Calculated properties

formula & space group & theory & result \\
\hline
monoclinic C$_7$HClKNO$_4$ & #14 & r2SCAN+rVV10 & number of electrons in occupied 3p states per K atom 6.0; potassium 3p band centre (filled states only, valence band top at zero) -11.58 eV; number of electrons in occupied 2p states per C atom 2.3; carbon 2p band centre (filled states only, valence band top at zero) -5.68 eV; number of electrons in occupied 2p states per O atom 4.6; oxygen 2p band centre (filled states only, valence band top at zero) -3.96 eV \\
tetragonal Sc$_4$MgS$_5$ & #87 & r2SCAN & CIELAB lightness 78; a* -1; CIELAB b* (+ yellow, − blue) 72; C* value in CIELAB color space 72 \\